{"formula": "rhombohedral Cd1 O2 Sr1", "sg": "R-3m", "xc": "GGA-PBEsol", "enthalpy of formation [eV per atom]": -1.9}
{"formula": "rhombohedral Al1 Lu1 O3", "sg": "R-3c", "xc": "MACE-MPA-0 (machine-learned potential)", "enthalpy of formation [eV per atom]": -3.5}
{"formula": "monoclinic Al4 O8 Ti1", "sg": "C2/m", "xc": "GGA-PBEsol", "enthalpy of formation [eV per atom]": -3.1}
{"formula": "ZrTaPd10", "sg": "C2/m", "xc": "DFT-LDA", "remark": "doubtful: it includes the strain energy of another functional's geometry", "enthalpy of formation [eV per atom]": -0.5}
{"formula": "tetragonal Cd1 Ge1 Na2 Se4", "sg": "I-42m", "xc": "DFT-LDA", "remark": "doubtful: it includes the strain energy of another functional's geometry", "enthalpy of formation [eV per atom]": -0.7}
{"formula": "Mg2Hg2S3Te", "sg": "Cmmm", "xc": "PBEsol+D3(BJ)", "enthalpy of formation [eV per atom]": -0.7}
{"formula": "cubic Pt7 Zr1", "sg": "Fm-3m", "xc": "r²SCAN", "enthalpy of formation [eV per atom]": -0.5}
{"formula": "cubic Ir1 Mg1 Ta1 Zn1", "sg": "F-43m", "xc": "r2SCAN-L", "enthalpy of formation [eV per atom]": -0.3}
{"formula": "triclinic Br3 I1 O2 V2", "sg": "P1", "xc": "rVV10", "enthalpy of formation [eV per atom]": -1.6}
{"formula": "hexagonal Cu1 P1 Sr1", "sg": "P-6m2", "xc": "PET-OMAD-S (machine-learned potential)", "enthalpy of formation [eV per atom]": -0.8}
{"formula": "monoclinic Ba1 O3 Ti1", "sg": "P21/m", "xc": "r2SCAN+rVV10", "remark": "doubtful: it includes the strain energy of another functional's geometry", "enthalpy of formation [eV per atom]": -3.4, "experiment": "Ba1 O3 Ti1 (P4mm): formation enthalpy -1659.8 kJ/mol (298 K)"}
{"formula": "orthorhombic Bi1 Hg1 Na2", "sg": "Cmcm", "xc": "optB86b-vdW", "remark": "doubtful: it includes the strain energy of another functional's geometry", "enthalpy of formation [eV per atom]": -0.2}